## W2AlB in P63/mmc
DFT-r2SCAN results
W 5d PDOS per atom integrated over occupied states: 5.0
E_F-referenced center of mass of the occupied W 5d partial DOS: -3.56 eV
Al 3p PDOS per atom integrated over occupied states: 2.2
E_F-referenced center of mass of the occupied Al 3p partial DOS: -3.95 eV
B 2p PDOS per atom integrated over occupied states: 2.5
E_F-referenced center of mass of the occupied B 2p partial DOS: -4.81 eV

## C16H20INO2 in P-1
r²SCAN+rVV10 results
electron effective mass at 13° from [101]: 18 m_0
electron effective mass at 15° from [10−1]: 25 m_0

## AgCu2PS4 in I-42m
DFT-r2SCAN results
band center ε_3p − E_VBM of occupied S states: -4.18 eV

## Fe(C3H6O)2(SCN)2 in P-1
r²SCAN+rVV10 results
magnetic moment on the iron atom: 3.37 Bohr magnetons

## tvalchrelidzeite (Hg3SbAsS3)
r²SCAN+rVV10 results
computed bandgap energy: 1.59 eV

## Ca2Pt4Al3Si in P-4m2
DFT-r2SCAN results
C11: 156 GPa
C12: 93.0 GPa
C13: 116 GPa
C33: 160 GPa
C44: 48.5 GPa
C66: 34.4 GPa

## Sc2Ir12P7 in P-6
DFT-r2SCAN results
cell volume per atom: 14.6 A^3/atom

## IrInSn3 in Pmma
DFT-r2SCAN results
Sn 5s PDOS per atom integrated over occupied states: 1.4
E_F-referenced center of mass of the occupied Sn 5s partial DOS: -7.62 eV
Sn 5p PDOS per atom integrated over occupied states: 2.5
E_F-referenced center of mass of the occupied Sn 5p partial DOS: -3.49 eV

## KFeBr3 in Pnma
r²SCAN+U+rVV10 results
energy above the ground-state hull: 0.0 meV atom⁻¹
crystal density: 4.08 g cm⁻³

## Ti2NbAuN in P4/mmm
DFT-r2SCAN results
net spin moment μ_S from a spin-orbit calculation: 0.37 μB per formula unit

## FrNaHgF6 in P312
r²SCAN shifted to the HSE06 gap results
computed absorption onset energy minus bandgap: 0.01 eV
direct absorption edge (α = 10 μm⁻¹): 2.67 eV
direct optical absorption coefficient α at λ = 589 nm: 0.00 per μm
ideal PCE at 0.5 μm absorber thickness (direct transitions only): 5.8 %

## NiPd14Te in Amm2
DFT-r2SCAN results
intraband plasma frequency: 3.02 eV
RMS Fermi velocity: 2.11 ×10⁵ m/s
product of electrical resistivity ρ and carrier mean free path λ: 13.5 ×10⁻¹⁶ Ω m²
minimum plasma frequency: 2.25 eV
Drude plasma energy (maximum over directions): 3.37 eV
electrical resistivity times electron mean free path (ρ·λ) for transport along the best axis: 11.0 ×10⁻¹⁶ Ω m²